cubic perovskite BaTiO3, +3% biaxial strain in the (110) plane by HSE06 => calculated smallest valence-to-conduction band gap at the same k-point 2.798 eV; vs observed: unstrained BaTiO3 (Pm-3m): band gap 3.41 eV (thermal gap from high-temperature equilibrium conductivity (above 600 C), conductivity minimum vs PO2)
ordered Ga0.25Sc0.75N (space group Pmm2, no. 25), at 8 GPa by HSE06 => calculated smallest valence-to-conduction band gap at the same k-point 2.583 eV